DFT results

## cubic Sc2O3 (Ia-3), F migration by the interstitial mechanism, path: the lowest for long-range travel, charge -1
PBEsol results
remark: not checked against measurements
lowest principal component of the activation elastic dipole tensor, transition state minus the orientation average of the ground state (positive if the crystal expands): -1.3 eV
intermediate principal value of the saddle-point elastic dipole tensor relative to the orientation-averaged ground state (positive = expansive): -0.4 eV
maximum eigenvalue of the elastic dipole difference P_saddle − ⟨Pgs⟩, with ⟨ ⟩ the average over orientations (positive = expansive): 5.8 eV